Calculated properties

| Compound | Symmetry | Method | Bulk modulus B0 [GPa] |
|---|---|---|---|
| La₆Zn₂O₆Te₂Se₃ | #119 | r²SCAN | 71 |